Calculated properties

formula, system, theory, remark, result
"hydroxylated (1̄11) surface of monoclinic ZrO₂, with 4.5 bridging OH groups per nm²", "reaction [C4H10O3P]H* + Hf(NMe2)4 → [C4H10O3P]Hf(NMe2)3* + HNMe2 (Hf(NMe2)4 = tetrakis(dimethylamido)hafnium) at a full inhibitor layer of butylphosphonic acid (bound by BuPO3H2 + OH* → PC4H10O3* + H2O; 4.5 per nm²), 1.33 nm² supercell", r2SCAN+rVV10, "not checked against measurements; a product has no bond to the surface, and might desorb; other bonds change too; the reference layer relaxed to a lower form", reaction energy (from the separated reactants to the adsorbed products) -1.70 eV
ligand-loss step on Al/Ir-terminated IrAl(110) (Ir(CH₃CH(CH₂)CH₃)(CO)₃* → Ir(CO)₃* + CH₃CH(CH₂)CH₃*), -, r2SCAN+rVV10//rev-vdW-DF2, this method puts whole depositions too far uphill, reaction energy (each species adsorbed separately) -0.01 eV
a-Si₃N₄ surface bearing 4.3 NH₂ groups and 4.3 NH groups per nm², "reaction [C4H7O2]* + MoCl5 → Cl* + [C4H7O2]MoCl4 at a full inhibitor layer of butanoic acid (bound by nPrCOOH + NH2* → C4H7O2* + NH3; 4.3 per nm²), less one molecule per cell,, 1.16 nm² supercell", HSE06-D3(BJ)//r2SCAN+rVV10, not checked against measurements; its edge-sharing tetrahedra may be unusually reactive; one patch of a glass that a learned potential made; the slab has a lower form, reaction energy (from the separated reactants to the adsorbed products) -0.75 eV
reaction SiHN(C(CH3)(NCH(CH3)2))(CH(CH3)2)* → iPr-amd* + SiH* on Ni/Si-terminated NiSi(010) (axes b < a < c), "iPr-amd: N,N'-diisopropylacetamidinate", optB88-vdW//rev-vdW-DF2, not checked against measurements, reaction energy (each species adsorbed separately) -0.65 eV
the reaction Al(CH3)2Cl* + TiBr4* → Al(CH3)2BrCl* + TiBr3* on Al-terminated γ-TiAl(110), -, r2SCAN+rVV10//rev-vdW-DF2, this method puts whole depositions too far uphill; the energy of spin polarization is rev-vdW-DF2's; the slab's lower magnetic state isn't used, reaction energy (each species adsorbed separately) 0.54 eV
the reaction Rh(cod)(Cp)* → Rh(cod)* + (Cp)* on Rh(111), "cod: 1,5-cyclooctadiene", r2SCAN+rVV10//rev-vdW-DF2, this method puts whole depositions too far uphill; the slab's lower magnetic state isn't used, reaction energy (each species adsorbed separately) -2.19 eV
cyclo[CH(SiH)CHCHCHCH]* -> (Cp)* + SiH* on Si-terminated TaSi₂(101̄2), -, RPBE//rev-vdW-DF2, not checked against measurements, reaction energy (each species adsorbed separately) -0.02 eV
a-SiO₂ (4.1 OH/nm²), "reaction O-H* + Hf(OiPr)4 → O-Hf(OiPr)3* + iPrOH (Hf(OiPr)4 = tetraisopropoxohafnium) at a full inhibitor layer of acetic acid (bound by AcOH + OH* → C2H3O2* + H2O; 3.4 per nm²), less one molecule per cell,, 1.45 nm² supercell", optB88-vdW//r2SCAN+rVV10, not checked against measurements; one patch of a glass that a learned potential made; the slab has a lower form, reaction energy (from the separated reactants to the adsorbed products) -2.13 eV
reaction Si2H6* → SiH3SiH2* + H* on Si-terminated ZrSi2(021) (axes c < a < b), -, optB88-vdW//rev-vdW-DF2, not checked against measurements; a pose with a barely broken bond is lower, reaction energy (each species adsorbed separately) -1.30 eV
CH₂NH₂* → CHNH₂* + H* step on the Ni-terminated δ-Ni₂Si(100) slab (axes b < a < c), -, rev-vdW-DF2, not checked against measurements, reaction energy (each species adsorbed separately) 0.36 eV
bare (0001) face of ruthenium, "reaction Ru(tmm)(CO)3 → Ru(tmm)(CO)2* + CO* (Ru(tmm)(CO)3 = tricarbonyl(trimethylenemethane)ruthenium) at a full inhibitor layer of benzenethiol (bound by PhSH → C6H5* + S* + ½ H2; 1.9 per nm²), less one molecule per cell,, 1.57 nm² supercell", r2SCAN+rVV10, not checked against measurements, reaction energy (from the separated reactants to the adsorbed products) -3.97 eV
a-SiOCN containing 11 at.% H (Si₄₀O₄₀N₁₈C₁₀H₁₄ cell), "reaction Si-O + HF → Si-F + H-O of one molecule with one Si-O bond, attack on one representative Si center with 2 O, 1 N and 1 C neighbors, breaking its 1.66 Å bond to the O that bridges 2 Si at 120°", r2SCAN+rVV10, this method missed its lab check on reaction energies; the glass is a bond-switching model; the attacked bond doesn't fully break, "reaction energy (from the free gas and the empty glass, negative if favourable) 0.34 eV"